wurtzite AlN, Re_Al, net charge +3, electron spin 1/2, roughly Cs local symmetry
functional: r2SCAN on HSE06 geometries
total aluminum spin population: 0.09 electrons
total nitrogen spin population: 0.27 electrons
total rhenium spin population: 0.65 electrons